Relaxed structures from a DFT study of CdSe (P63mc); wurtzite structure, in shear on (0001) along [1-100]

They can include metastable forms, forms that only their symmetry keeps from distorting, and reference structures, such as a clean host or a free molecule. Many lattices were held, and may come from another functional.

The crystal (CdSe), relaxed in r2SCAN with its shear strain held at 1.4% and its other strains free:
{"group": "Cm", "cell": {"a": 7.512, "b": 4.337, "c": 7.076, "beta": 90.8}, "sites": [["Cd", "2a", 0.1659, 0.5, 0.4994], ["Cd", "2a", 0.3326, 0, 0.9994], ["Se", "2a", 0.1674, 0.5, 0.1236], ["Se", "2a", 0.334, 0, 0.6236]]}

The crystal (CdSe), relaxed in r2SCAN with its shear strain held at 3.5% and its other strains free:
{"group": "Cm", "cell": {"a": 7.505, "b": 4.339, "c": 7.08, "beta": 92.0}, "sites": [["Cd", "2a", 0.1648, 0.5, 0.4993], ["Cd", "2a", 0.3316, 0, 0.9993], ["Se", "2a", 0.1688, 0.5, 0.1237], ["Se", "2a", 0.3348, 0, 0.6237]]}

The crystal (CdSe), relaxed in r2SCAN with its shear strain held at 7% and its other strains free:
{"group": "Cm", "cell": {"a": 7.479, "b": 4.346, "c": 7.094, "beta": 94.0}, "sites": [["Cd", "2a", 0.1621, 0.5, 0.4988], ["Cd", "2a", 0.3306, 0, 0.9989], ["Se", "2a", 0.1725, 0.5, 0.1243], ["Se", "2a", 0.3348, 0, 0.624]]}

The crystal (CdSe), relaxed in r2SCAN with its shear strain held at 10.5% and its other strains free:
{"group": "Cm", "cell": {"a": 7.441, "b": 4.357, "c": 7.114, "beta": 95.99}, "sites": [["Cd", "2a", 0.1584, 0.5, 0.4979], ["Cd", "2a", 0.3304, 0, 0.9984], ["Se", "2a", 0.1775, 0.5, 0.1254], ["Se", "2a", 0.3337, 0, 0.6242]]}

The crystal (CdSe), relaxed in r2SCAN with its shear strain held at 14% and its other strains free:
{"group": "Cm", "cell": {"a": 7.387, "b": 4.373, "c": 7.141, "beta": 97.97}, "sites": [["Cd", "2a", 0.1542, 0.5, 0.4966], ["Cd", "2a", 0.3305, 0, 0.9978], ["Se", "2a", 0.1838, 0.5, 0.1272], ["Se", "2a", 0.3315, 0, 0.6244]]}

The crystal (CdSe), relaxed in r2SCAN with its shear strain held at 17.5% and its other strains free:
{"group": "Cm", "cell": {"a": 7.322, "b": 4.391, "c": 7.169, "beta": 99.94}, "sites": [["Cd", "2a", 0.1491, 0.5, 0.4947], ["Cd", "2a", 0.3311, 0, 0.9972], ["Se", "2a", 0.1917, 0.5, 0.1297], ["Se", "2a", 0.3281, 0, 0.6243]]}

The crystal (CdSe), relaxed in r2SCAN with its shear strain held at 21% and its other strains free:
{"group": "Cm", "cell": {"a": 7.252, "b": 4.409, "c": 7.198, "beta": 101.91}, "sites": [["Cd", "2a", 0.1427, 0.5, 0.4922], ["Cd", "2a", 0.3326, 0, 0.9966], ["Se", "2a", 0.2013, 0.5, 0.1332], ["Se", "2a", 0.3234, 0, 0.6239]]}

The crystal (CdSe), relaxed in r2SCAN with its shear strain held at 24.5% and its other strains free:
{"group": "Cm", "cell": {"a": 7.182, "b": 4.422, "c": 7.226, "beta": 103.88}, "sites": [["Cd", "2a", 0.1347, 0.5, 0.4889], ["Cd", "2a", 0.3351, 0, 0.9961], ["Se", "2a", 0.2125, 0.5, 0.1378], ["Se", "2a", 0.3176, 0, 0.6232]]}

The crystal (CdSe), relaxed in r2SCAN with its shear strain held at 31.5% and its other strains free:
{"group": "Cm", "cell": {"a": 7.102, "b": 4.402, "c": 7.301, "beta": 107.77}, "sites": [["Cd", "2a", 0.1152, 0.5, 0.4802], ["Cd", "2a", 0.3417, 0, 0.9946], ["Se", "2a", 0.2361, 0.5, 0.1491], ["Se", "2a", 0.307, 0, 0.6221]]}

The crystal (CdSe), relaxed in r2SCAN with its shear strain held at 35% and its other strains free:
{"group": "Cm", "cell": {"a": 7.128, "b": 4.346, "c": 7.357, "beta": 109.67}, "sites": [["Cd", "2a", 0.149, 0.5, 0.006], ["Cd", "2a", 0.4016, 0, 0.5255], ["Se", "2a", 0.2004, 0.5, 0.3785], ["Se", "2a", 0.249, 0, 0.844]]}

The crystal (CdSe), relaxed in r2SCAN with its shear strain held at 28% and its other strains free:
{"group": "Cm", "cell": {"a": 7.128, "b": 4.424, "c": 7.258, "beta": 105.84}, "sites": [["Cd", "2a", 0.1264, 0.5, 0.4851], ["Cd", "2a", 0.3374, 0, 0.9954], ["Se", "2a", 0.2236, 0.5, 0.1428], ["Se", "2a", 0.3126, 0, 0.6227]]}

The crystal (CdSe), relaxed in PBEsol with its shear strain held at 1.4% and its other strains free:
{"group": "Cm", "cell": {"a": 7.451, "b": 4.302, "c": 7.023, "beta": 90.8}, "sites": [["Cd", "2a", 0.1659, 0.5, 0.4993], ["Cd", "2a", 0.3326, 0, 0.9993], ["Se", "2a", 0.1674, 0.5, 0.1237], ["Se", "2a", 0.334, 0, 0.6237]]}

The crystal (CdSe), relaxed in PBEsol with its shear strain held at 3.5% and its other strains free:
{"group": "Cm", "cell": {"a": 7.444, "b": 4.304, "c": 7.027, "beta": 92.0}, "sites": [["Cd", "2a", 0.1648, 0.5, 0.4992], ["Cd", "2a", 0.3316, 0, 0.9992], ["Se", "2a", 0.1688, 0.5, 0.1238], ["Se", "2a", 0.3348, 0, 0.6238]]}

The crystal (CdSe), relaxed in PBEsol with its shear strain held at 7% and its other strains free:
{"group": "Cm", "cell": {"a": 7.422, "b": 4.311, "c": 7.039, "beta": 94.0}, "sites": [["Cd", "2a", 0.1622, 0.5, 0.4988], ["Cd", "2a", 0.3305, 0, 0.9989], ["Se", "2a", 0.1723, 0.5, 0.1243], ["Se", "2a", 0.335, 0, 0.624]]}

The crystal (CdSe), relaxed in PBEsol with its shear strain held at 10.5% and its other strains free:
{"group": "Cm", "cell": {"a": 7.385, "b": 4.322, "c": 7.057, "beta": 96.0}, "sites": [["Cd", "2a", 0.1586, 0.5, 0.4979], ["Cd", "2a", 0.3303, 0, 0.9985], ["Se", "2a", 0.1773, 0.5, 0.1254], ["Se", "2a", 0.3338, 0, 0.6242]]}

The crystal (CdSe), relaxed in PBEsol with its shear strain held at 14% and its other strains free:
{"group": "Cm", "cell": {"a": 7.334, "b": 4.339, "c": 7.079, "beta": 97.98}, "sites": [["Cd", "2a", 0.1541, 0.5, 0.4967], ["Cd", "2a", 0.3307, 0, 0.998], ["Se", "2a", 0.1838, 0.5, 0.1271], ["Se", "2a", 0.3314, 0, 0.6242]]}

The crystal (CdSe), relaxed in PBEsol with its shear strain held at 17.5% and its other strains free:
{"group": "Cm", "cell": {"a": 7.27, "b": 4.358, "c": 7.103, "beta": 99.96}, "sites": [["Cd", "2a", 0.1487, 0.5, 0.4948], ["Cd", "2a", 0.3316, 0, 0.9976], ["Se", "2a", 0.192, 0.5, 0.1297], ["Se", "2a", 0.3277, 0, 0.6239]]}

The crystal (CdSe), relaxed in PBEsol with its shear strain held at 21% and its other strains free:
{"group": "Cm", "cell": {"a": 7.199, "b": 4.38, "c": 7.124, "beta": 101.95}, "sites": [["Cd", "2a", 0.1414, 0.5, 0.4922], ["Cd", "2a", 0.3339, 0, 0.9973], ["Se", "2a", 0.2025, 0.5, 0.1335], ["Se", "2a", 0.3222, 0, 0.6231]]}

The crystal (CdSe), relaxed in PBEsol with its shear strain held at 28% and its other strains free:
{"group": "Cm", "cell": {"a": 7.073, "b": 4.399, "c": 7.156, "beta": 105.95}, "sites": [["Cd", "2a", 0.1201, 0.5, 0.4834], ["Cd", "2a", 0.3429, 0, 0.9969], ["Se", "2a", 0.23, 0.5, 0.1456], ["Se", "2a", 0.307, 0, 0.6201]]}

The crystal (CdSe), relaxed in PBEsol with its shear strain held at 24.5% and its other strains free:
{"group": "Cm", "cell": {"a": 7.132, "b": 4.394, "c": 7.14, "beta": 103.94}, "sites": [["Cd", "2a", 0.132, 0.5, 0.4885], ["Cd", "2a", 0.3374, 0, 0.9971], ["Se", "2a", 0.2151, 0.5, 0.1385], ["Se", "2a", 0.3155, 0, 0.6218]]}

The crystal (CdSe), relaxed in PBEsol with its shear strain held at 31.5% and its other strains free:
{"group": "Cm", "cell": {"a": 7.062, "b": 4.37, "c": 7.188, "beta": 107.93}, "sites": [["Cd", "2a", 0.1067, 0.5, 0.4775], ["Cd", "2a", 0.3491, 0, 0.9965], ["Se", "2a", 0.244, 0.5, 0.153], ["Se", "2a", 0.3003, 0, 0.619]]}

The crystal (CdSe), relaxed in RPBE with its shear strain held at 1.4% and its other strains free:
{"group": "Cm", "cell": {"a": 7.7, "b": 4.446, "c": 7.256, "beta": 90.8}, "sites": [["Cd", "2a", 0.166, 0.5, 0.4994], ["Cd", "2a", 0.3327, 0, 0.9994], ["Se", "2a", 0.1673, 0.5, 0.1236], ["Se", "2a", 0.3339, 0, 0.6236]]}

The crystal (CdSe), relaxed in RPBE with its shear strain held at 3.5% and its other strains free:
{"group": "Cm", "cell": {"a": 7.697, "b": 4.447, "c": 7.26, "beta": 92.0}, "sites": [["Cd", "2a", 0.1652, 0.5, 0.4994], ["Cd", "2a", 0.3318, 0, 0.9994], ["Se", "2a", 0.1683, 0.5, 0.1236], ["Se", "2a", 0.3348, 0, 0.6236]]}

The crystal (CdSe), relaxed in RPBE with its shear strain held at 7% and its other strains free:
{"group": "Cm", "cell": {"a": 7.674, "b": 4.452, "c": 7.276, "beta": 94.0}, "sites": [["Cd", "2a", 0.1633, 0.5, 0.499], ["Cd", "2a", 0.3305, 0, 0.999], ["Se", "2a", 0.1711, 0.5, 0.124], ["Se", "2a", 0.3351, 0, 0.6239]]}

The crystal (CdSe), relaxed in RPBE with its shear strain held at 10.5% and its other strains free:
{"group": "Cm", "cell": {"a": 7.64, "b": 4.461, "c": 7.299, "beta": 95.99}, "sites": [["Cd", "2a", 0.1606, 0.5, 0.4982], ["Cd", "2a", 0.3299, 0, 0.9985], ["Se", "2a", 0.1751, 0.5, 0.1249], ["Se", "2a", 0.3343, 0, 0.6243]]}

The crystal (CdSe), relaxed in RPBE with its shear strain held at 14% and its other strains free:
{"group": "Cm", "cell": {"a": 7.598, "b": 4.472, "c": 7.33, "beta": 97.96}, "sites": [["Cd", "2a", 0.158, 0.5, 0.4974], ["Cd", "2a", 0.3291, 0, 0.998], ["Se", "2a", 0.1793, 0.5, 0.1261], ["Se", "2a", 0.3336, 0, 0.6245]]}

The crystal (CdSe), relaxed in RPBE with its shear strain held at 17.5% and its other strains free:
{"group": "Cm", "cell": {"a": 7.542, "b": 4.485, "c": 7.37, "beta": 99.92}, "sites": [["Cd", "2a", 0.1549, 0.5, 0.4962], ["Cd", "2a", 0.3287, 0, 0.9974], ["Se", "2a", 0.1847, 0.5, 0.1277], ["Se", "2a", 0.3318, 0, 0.6247]]}

The crystal (CdSe), relaxed in RPBE with its shear strain held at 21% and its other strains free:
{"group": "Cm", "cell": {"a": 7.485, "b": 4.498, "c": 7.41, "beta": 101.86}, "sites": [["Cd", "2a", 0.151, 0.5, 0.4947], ["Cd", "2a", 0.3286, 0, 0.9967], ["Se", "2a", 0.1912, 0.5, 0.13], ["Se", "2a", 0.3292, 0, 0.6247]]}

The crystal (CdSe), relaxed in RPBE with its shear strain held at 24.5% and its other strains free:
{"group": "Cm", "cell": {"a": 7.424, "b": 4.51, "c": 7.453, "beta": 103.8}, "sites": [["Cd", "2a", 0.1462, 0.5, 0.4927], ["Cd", "2a", 0.329, 0, 0.9959], ["Se", "2a", 0.199, 0.5, 0.1329], ["Se", "2a", 0.3258, 0, 0.6245]]}

The crystal (CdSe), relaxed in RPBE with its shear strain held at 28% and its other strains free:
{"group": "Cm", "cell": {"a": 7.365, "b": 4.518, "c": 7.497, "beta": 105.72}, "sites": [["Cd", "2a", 0.1398, 0.5, 0.4903], ["Cd", "2a", 0.3306, 0, 0.9953], ["Se", "2a", 0.2084, 0.5, 0.1364], ["Se", "2a", 0.3213, 0, 0.624]]}

The crystal (CdSe), relaxed in RPBE with its shear strain held at 35% and its other strains free:
{"group": "Cm", "cell": {"a": 7.309, "b": 4.491, "c": 7.589, "beta": 109.55}, "sites": [["Cd", "2a", 0.1598, 0.5, 0.0055], ["Cd", "2a", 0.3821, 0, 0.5164], ["Se", "2a", 0.1912, 0.5, 0.3778], ["Se", "2a", 0.2669, 0, 0.8542]]}

The crystal (CdSe), relaxed in RPBE with its shear strain held at 33.25% and its other strains free:
{"group": "Cm", "cell": {"a": 7.307, "b": 4.508, "c": 7.566, "beta": 108.59}, "sites": [["Cd", "2a", 0.1255, 0.5, 0.4855], ["Cd", "2a", 0.3361, 0, 0.9946], ["Se", "2a", 0.2256, 0.5, 0.1431], ["Se", "2a", 0.3128, 0, 0.6228]]}

The crystal (CdSe), relaxed in RPBE with its shear strain held at 31.5% and its other strains free:
{"group": "Cm", "cell": {"a": 7.321, "b": 4.516, "c": 7.544, "beta": 107.64}, "sites": [["Cd", "2a", 0.1315, 0.5, 0.4873], ["Cd", "2a", 0.3334, 0, 0.9949], ["Se", "2a", 0.219, 0.5, 0.1405], ["Se", "2a", 0.3161, 0, 0.6234]]}
